Calculations on NaVMoO₆ [P3] with r2SCAN yield a decomposition energy ΔE_d (compound minus competing phases) of 31 meV/atom.
With r2SCAN+rVV10, we obtain for LiBe2F5 [C2] a decomposition energy ΔE_d (compound minus competing phases) of 70 meV/atom.